{"formula": "RuCo3Cu", "sg": "R3m", "xc": "PBEsol", "a [Å]": 2.533, "c [Å]": 30.66, "theoretical density [g/cc]": 9.986, "mean distance to the closest neighbouring atom [Å]": 2.466, "shortest interatomic distance [Å]": 2.414}